First-principles data

| Crystal | Space group | System | Functional | Volume per atom [Å3/atom] |
|---|---|---|---|---|
| tetragonal AgCuMg₂Sb₂ | P-4m2 | - | PBEsol | 21.1 |
| trigonal Cd₂BeTe₃ | P3m1 | ε_biax = +1.2% in the (0001) plane | r2SCAN | 31.4 |
| tetragonal InTlSeBr₆ | I-4 | - | PET-MAD-S 1.6 (machine-learned potential) | 31.6 |
| tetragonal B₄CO₄ | I-4 | - | LDA | 6.5 |